Within BEEF-vdW on rescaled rev-vdW-DF2 geometries, H_Si in NiSi(010) (Ni/Si-terminated, site depth 5.0 Å) (cell axes b < a < c, H displaced to one side of the vacancy, counting the cost of forming it) (remark: the same calculation in rev-vdW-DF2 missed its lab check on pure metals) is found to have an E_f(H_Si) with μ_H = ½ E(H2, g) and μ_Si from bulk Si of 1.60 eV.
Within HSE06 on r2SCAN geometries, a Zn atom (neighbours O at 1.94, 1.97 and 2.03 Å; H at 1.67 Å; nearest metal Zn at 2.91 Å; 1.67 Å from the defect) at interstitial H (charge -1; as H on metal; nearest metals Zn at 1.7 Å, Ga at 1.8 Å, In at 2.6 Å, Ga at 3.0 Å and Zn at 3.0 Å) in amorphous In-Ga-Zn oxide (In:Ga:Zn = 2:1:3) (remark: such values missed their lab check; a learned potential made the glass; usually not the lowest form at this charge) is found to have a ⁶⁷Zn quadrupole coupling C_Q (eQV_zz/h) of 14.3 MHz and an EFG asymmetry parameter η of 0.84.
Within r2SCAN+rVV10, a restructured surface of fluorine-containing amorphous HfO2 following uptake of 5.0 HF per nm² (1.20 nm² surface cell) (remark: a rebuilt layer, which a real surface needn't reach; from a provisional projection; one patch of a glass that a learned potential made) is found to have a ⟨ICOHP⟩ of F–Hf bonds, added F bound to 1 Hf of -7.02 eV and a mean BO(F–Hf) by ICOBI, added F bonded to 1 Hf of 0.81.
The Ru_{i} defect in GaAl3P4 (P-43m, No. 215) (atomically ordered alloy) was studied in r2SCAN with HSE06 band edges (remark: a lower state may be missing; such peaks were too low in GaN), where its photoluminescence peak energy for radiative recombination of a valence-band hole with the defect in charge state 0 equals 1.11 eV.
Within r2SCAN+rVV10//rev-vdW-DF2, the reaction Ru(CO)4* → Ru(CO)3* + CO* on Ru(0001) precovered with 7.9 CO per nm² (1.02 nm² cell) (remark: the same calculation in rev-vdW-DF2 missed its lab check on clean surfaces' barriers; only an estimate, as no saddle converged; the clean surface's value is doubtful) is found to have a difference in gas-referenced transition-state energy between the covered and clean surfaces (covered − clean) of 0.83 eV.
Within harmonic transition-state theory on r2SCAN+rVV10//rev-vdW-DF2, the reaction AlH(Me-amd)* → AlH* + Me-amd* on Al-terminated Ni2Al3(10-11) (Me-amd: N,N'-dimethylacetamidinate) (remark: the same calculation in rev-vdW-DF2 missed its lab check on barriers) is found to have a log10 of the rate constant of the forward reaction in s⁻¹ at 200 °C of 5.3, a log10 of the rate constant of the forward reaction in s⁻¹ at 300 °C of 6.9, a log10 of the rate constant of the forward reaction in s⁻¹ at 400 °C of 8.0 and a common logarithm of the rate constant of the back reaction in s⁻¹ per site, at 300 °C and unit coverages of 4.1.
the reaction chd* → cyclo[CH2CHCHCHCHCH]* + H* on Mo(110) precovered with 8.0 Cl per nm² (1.12 nm² cell, chd: 1,3-cyclohexadiene) was studied in RPBE//rev-vdW-DF2 (remark: the barrier may be too low, as DFT didn't follow the whole path), where its saddle-point energy with respect to the gaseous reactant equals 2.06 eV.
An unsupported Ø 0.99 nm nanowire with [110] axial orientation, made of nickel (Ni) (Fm-3m, No. 225) (18 atoms in one repeat length) was studied in r2SCAN on rescaled PBEsol geometries, where its largest local magnetic moment on any atom equals 0.86 Bohr magnetons, its min. on-site moment μ_min (negative if antiparallel to μ_max) equals 0.75 Bohr magnetons and its sum of local magnetic moments per 18-atom cell equals 14.54 Bohr magnetons.
H diffusion along the Σ13 (320)[001] symmetric tilt grain boundary in fcc Cu was studied in GGA-PBEsol (remark: the same calculation in r2SCAN missed its lab check), where its segregation energy from the energetically most favorable site in bulk copper (negative if exothermic) equals -0.25 eV.
The B_{i}–Vac_{V} center in vanadium disilicide (VSi2) (P6_222, No. 180) (in a hole beside the vacant site) was studied in PBEsol + defect scattering theory (remark: not checked against measurements; only the initial slope, as a whole at.% may add far less), where its average residual resistivity per at.% over crystal directions, dilute limit equals 78.9 μΩ cm per at.%.
Within PBEsol ΔSCF on r2SCAN+rVV10 geometries, a C atom (bonded to H and 2 C; one of 3 alike) of intact adsorbed pyridine on AlN(0001) surface with three F atoms per four surface Al atoms (at a coverage of 1.00/nm²) (remark: its lab check passed, but had no case like this; the slab has an unscreened polarization field; the slab's own field lowers the top's lines by roughly 0.55 eV against the substrate's; a bond of the surface opens) is found to have a BE(C 1s) relative to E_vac of the surface prior to adsorption (single-line experimental calibration) of 290.84 eV.
The reaction 1/2 Cl2(g) → Cl(surface) on originally adsorbate-free Si(111) in the (2×2) adatom/rest-atom reconstruction, with 11.7 Cl nm⁻² added by adsorption (1.53 nm² surface cell) was studied in HSE06//r2SCAN+rVV10 (remark: r2SCAN+rVV10 missed its lab check on metals; a rebuilt layer, which a real surface needn't reach), where its average reaction energy from zero to this coverage equals -2.18 eV and its mean energy change of the reaction on going from 10.4 nm⁻² to this coverage equals -1.06 eV.
Within DD-RSH-CAM, the Rh_{Y} defect in YAG (yttrium aluminum garnet) (Ia-3d, No. 230) (remark: less sure for a partly filled d or f shell; the host's gap may be too wide) is found to have a (1−/2−) double acceptor level above the valence band of 6.24 eV and a (1−/2−) double acceptor level below the conduction band of 1.84 eV.
diffusion of the N self-interstitial along the Σ5 (310)[001] symmetric tilt grain boundary in rock-salt TiN was studied in RPBE (remark: not checked against measurements), where its barrier height for diffusive migration along [001] equals 1.89 eV, its barrier height for diffusive migration along [1-30] equals 2.06 eV, its excess migration barrier over bulk for the easiest direction equals 1.22 eV and its migration barrier in the easiest direction minus the bulk's, plus the segregation energy equals -2.45 eV.
The W_{Hf}–O_{i} center in HZO (HfZrO4) (Pc, No. 7) (polar orthorhombic phase, Hf and Zr in alternate (001) planes, charge -1, spin 1/2, about C1 symmetry, nucleus: O with 1 W at 1.85 Å and 2 Zr at 2.30 to 2.38 Å, part of the defect, 1.85 Å from the atom with the most spin) was studied in HSE, where its ¹⁷O hyperfine coupling (Axx + Ayy + Azz)/3 equals 3.10 MHz, its anisotropic ¹⁷O hyperfine coupling constant b (A∥ = a + 2b) equals 1.99 MHz, its ¹⁷O quadrupole coupling constant equals 3.59 MHz, its EFG asymmetry parameter η equals 0.26, its integrated spin magnetization in the atom's Voronoi volume equals -0.004 electrons and its s-orbital spin population in the atom's PAW sphere equals -0.001 electrons.
Within r2SCAN+rVV10, Re_4 on single-layer MoSe2 (lowest-energy non-flat-lying structure) is found to have a d_min(Re-Re) in the cluster of 2.37 Å, a min. distance to a surface selenium atom of 2.36 Å, a Bader net charge on the supported cluster (positive = electron-deficient) of 0.94 e, a net Hirshfeld spin moment of the cluster of 0.2 Bohr magnetons and a metal–support adhesion energy of the whole cluster, with the free cluster held in its adsorbed shape (positive if bound) of 5.85 eV.
Within RPBE//r2SCAN+rVV10, the etch step (*O)2Si(OH)2 + H2O(g) → (*O)Si(OH)3 + *OH (H2O breaking the Si-O back bond) on OH-covered amorphous SiO2 (4.1 nm⁻²) (initial d(Si–O) = 1.60, 1.63, 1.64, 1.64 Å at one Si site, 1.45 nm² supercell) (remark: not checked against measurements; one patch of a glass that a learned potential made; one site of one small amorphous model; the surface is metastable, as it has a lower form) is found to have a reaction energy relative to the separated reactants of 0.23 eV and an energy of reaction at the most stable site found, referenced to the separated reactants of -0.40 eV.
the fourth transition state in the aqueous cleavage of the Si-N bond of Si(NH2)2(OH)-NHSiH3 (a cluster model of silicon nitride) by HF (6 further explicit waters, etchant at 1 mol/L, associative path; at this point: Si-F forms) was studied in B3LYP-D4/C-PCM, where its distance between the central Si and the leaving N equals 1.731 Å, its modulus of the imaginary frequency ωi equals 110 cm^-1, its length of the forming Si–F bond equals 2.540 Å and its ∠(forming bond, bond to LG) equals 175 deg.
a regular Si atom (as a self-trapping site) near the interface of SiO2 on the polar faces of 4H-SiC (model 3) (2.6 Å into the amorphous SiO2 from interface 1, the Si face, (0001), of 4H-SiC against SiO2, at a site bonded to 4 O) was studied in r²SCAN (remark: one site in one model; shallow levels aren't counted), where its lowest-energy charge state throughout the 4H-SiC gap equals 0.00 e.
A Ga atom (bonded to 4 O; to 5 O without the defect; 2.24 Å from the defect) at an O vacancy (charge +2; the missing O was bonded to 3 Ga; nearest metals Ga at 2.2 Å, Ga at 2.3 Å, Ga at 2.3 Å, Ga at 3.4 Å and In at 3.4 Å) in a-In-Ga-O (cation ratio In:Ga = 1:5) was studied in r²SCAN (remark: not checked against measurements; a learned potential made the glass; without the cell's charged background, about 0.2 eV higher per unit of positive charge; with the core hole its sign may differ), where its Ga 1s binding energy shift in the initial-state approximation, relative to the Ga mean in the pristine film equals 0.63 eV and its initial-state Ga 1s core-level binding energy shift relative to the same atom in the defect-free structure equals 0.72 eV.
Within harmonic transition-state theory on optB88-vdW//rev-vdW-DF2, the dissociation of adsorbed IrF4 into adsorbed IrF3 and F on Ir(100) (remark: the same calculation in rev-vdW-DF2 missed its lab check on barriers) is found to have a log10 of the rate constant of the forward reaction in s⁻¹ at 200 °C of 9.4, a log10 of the rate constant of the forward reaction in s⁻¹ at 300 °C of 10.1, a log10 of the rate constant of the forward reaction in s⁻¹ at 400 °C of 10.5 and a common logarithm of the rate constant of the back reaction in s⁻¹ per site, at 300 °C and unit coverages of 4.4.
Within r2SCAN+rVV10, a surface Ta atom (bonded to 5 N, and to C of the adsorbate; 0.4 Å below the adsorbate-free surface's top heavy atom; one of 2 alike) beside intact adsorbed W(CO)6 on distorted, bare (100) slab of cubic TaN (at a coverage of 0.65/nm²) (remark: the thin slab distorts; the surface is metastable, as it has a lower form; a lower magnetic state wasn't used) is found to have a Ta-N bond length (min) of 2.22 Å, a maximum Ta–N bond length of 2.45 Å and a tantalum–carbon bond distance to the adsorbate of 2.05 Å.
Within r2SCAN+rVV10, a surface Ti atom (bonded to 5 O, and to N of the adsorbate; 1.5 Å below the adsorbate-free surface's top heavy atom) beside intact adsorbed imidazole on hydroxyl-covered anatase TiO2(001) with a terminal OH density of 4.7 × 10¹⁴ cm⁻² (at a coverage of 0.78/nm²) (remark: the real surface's full reconstruction is left out) is found to have a Ti-O bond length (min) of 1.83 Å, a maximum Ti–O bond length of 2.02 Å and a titanium–nitrogen bond distance to the adsorbate of 2.23 Å.
Within transition-state theory with Eckart tunneling on ωB97M-V//ωB97X-D3(BJ), the gas-phase protolysis GeH2Cl2 + H2 → GeH3Cl + HCl (remark: this method missed its lab check on rates) is found to have a log10(k∞/k_coll) at 100 °C of -32.0, a log10(k∞/k_coll) at 200 °C of -25.9, a log10(k∞/k_coll) at 300 °C of -21.9 and a log10(k∞/k_coll) at 400 °C of -19.1.
Within r²SCAN, an O atom (bonded to 4 In; 2.74 Å from the defect) at an O vacancy (charge 0; the missing O was bonded to 4 In; nearest metals In at 1.7 Å, In at 2.0 Å, In at 2.5 Å, In at 2.9 Å and Zn at 3.7 Å) in a-InGaZnO (In:Ga:Zn = 10:1:1) (remark: not checked against measurements; a learned potential made the glass; with the core hole its sign may differ) is found to have an O 1s binding energy shift in the initial-state approximation, relative to the O mean in the pristine film of 0.20 eV and an initial-state O 1s core-level binding energy shift relative to the same atom in the defect-free structure of 0.06 eV.
Ca-Ge codoped zincblende AlN with 16.7% and 16.7% of the cations replaced, respectively (stress-free, Al32Ca8Ge8N48 SQS supercell, one configuration) was studied in r2SCAN+rVV10, where its volume/cation equals 23.00 Å3.
An In atom (bonded to 6 O; 3.09 Å from the defect) at interstitial H (charge -1; as a hydroxyl; nearest metals In at 2.3 Å, In at 2.7 Å, In at 2.7 Å, In at 2.8 Å and In at 3.1 Å) in amorphous In2O3 was studied in r²SCAN (remark: such values missed their lab check, which had only other elements; a learned potential made the glass; it may ionize in a larger cell; metals trap two of the electrons, and in HSE06 such forms are almost never as stable as charge +1; includes a lasting rearrangement of the glass), where its ¹¹⁵In C_Q equals -319 MHz and its EFG asymmetry parameter η equals 0.26.
Within RPBE//rev-vdW-DF2, detachment of CH2CHCH from surface-bound Pt(CH2CHCH), with both CH2CHCH and Pt staying adsorbed, on Pt(111) is found to have an Ea from the adsorbed reactant of 0.73 eV.
Within PBEsol on r2SCAN geometries, substitutional Si on the N site at the coherent (111) twin boundary with the mirror plane on the cation layer in zirconium mononitride (ZrN) (Fm-3m, No. 225) (remark: not checked against measurements; the reference site may not be converged) is found to have a segregation energy at the site closest to the fault plane (negative = bound) of -0.418 eV.
Within DD-r2SCAN, the Tc_{Si} defect in β-silicon nitride (overall spin moment 1 μB when the defect charge is -2, 0 μB when it is -3, metastable arrangement when it is -2) (remark: one charge is never the lowest (negative U); such values missed their lab check) is found to have a vertical emission energy for radiative electron capture at charge state -2 of 2.16 eV, a vertical absorption energy for exciting an electron from the defect at charge -3 to the conduction band of 3.72 eV, a vertical emission energy for radiative hole capture at charge state -3 of 3.23 eV and an optical ionization energy (vertical) for hole detrapping from charge -2 of 4.79 eV.
Within LAK on r2SCAN geometries, Ge (Fd-3m) doped with 0.781 at.% substitutional Pb (3.4×10²⁰ cm⁻³) (periodic neutral impurities, r2SCAN lattice of the undoped host, spin-orbit coupling neglected, conduction band minimum taken at the L point) (remark: not checked against measurements) is found to have a ΔEV on doping (host-core aligned) of 0.027 eV, a spectral weight PKm(k) of the valence band edge state of 98 %, a Pb character at the top of the valence band of 1.7 %, a host-core-aligned shift of the conduction band minimum (CBM) with doping of 0.001 eV, a fraction of spectral weight preserved at the conduction band edge of 99 % and a Pb character at the bottom of the conduction band of 0.4 %.
the gas-phase dissociative ionization e⁻ + Pd(OH)(dmap) → Pd(dmap)⁺ + OH + 2 e⁻ (dmap: 1-dimethylamino-2-propoxo) was studied in B2GP-PLYP-D3(BJ)//ωB97X-D3(BJ) (remark: not checked against measurements), where its thermochemical onset at 0 K equals 9.55 eV.